{"formula": "Li3AsSe4", "sg": "P-43m", "xc": "SevenNet-0 (machine-learned potential)", "lowest zone-centre optic mode frequency (negative when imaginary) [cm⁻¹]": 59.12}
{"formula": "Hf3Pd3CuAu2In3", "sg": "Imm2", "xc": "r²SCAN", "mean density of states in a window of roughly ±0.4 eV centred on EF [states/eV per atom]": 0.390, "largest normal-mode wavenumber at the simulation cell's Brillouin-zone center [cm⁻¹]": 165.3, "HfPdCuIn–HfPdAuIn mixing energy (F-43m endmembers as reference) [meV per atom]": 4.313}
{"formula": "B5N4Sb", "sg": "I-4", "xc": "r²SCAN", "atomic volume [A^3/atom]": 8.0}
{"formula": "AgAlTe2", "sg": "Pmn21", "xc": "PET-MAD-S 1.6 (machine-learned potential)", "ΔHf [eV per atom]": -0.37}
{"formula": "MoTeS4", "sg": "P2/m", "case": "+3% biaxial strain in the (100) plane, other dimensions held", "xc": "OFR2", "total magnetic moment per atom [μ_B/atom]": 0.33}
{"formula": "Pb4SiGe3", "sg": "Pmm2", "xc": "SevenNet-l3i5 (machine-learned potential)", "remark": "doubtful: it relaxed to a cell whose proportions differ from the given one's by over 8%; without LO-TO splitting", "maximum zone-center phonon frequency (no LO-TO splitting) [cm⁻¹]": 357}
{"formula": "RbMgP", "sg": "P4/nmm", "xc": "PBEsol+D3", "electron effective mass [m_0]": 0.25}
{"formula": "LiGaS2", "sg": "I-42d", "xc": "r2SCAN+rVV10", "electron effective mass [m_0]": 0.36}
{"formula": "Ga2AlPAs2", "sg": "I-4m2", "xc": "PET-OMat-S (machine-learned potential)", "remark": "without LO-TO splitting", "maximum zone-center phonon frequency (no LO-TO splitting) [cm⁻¹]": 377}
{"formula": "La2BiAs", "sg": "R-3m", "xc": "PET-OMAD-S (machine-learned potential)", "K0 [GPa]": 52}
{"formula": "Ta5Rh", "sg": "Cmmm", "xc": "optB88-vdW", "theoretical band gap [eV]": 0.00}
{"formula": "Hf2TaNb3C4", "sg": "C2", "xc": "PET-OMAD-S (machine-learned potential)", "isotropic aggregate VS [km/s]": 3.652, "Debye temperature (elastic) [K]": 505.1}